Calculated properties

## rhombohedral LaMg2AgAu4 (space group R-3m, No. 166)
r²SCAN results
DOS(EF): 0.41 per eV per atom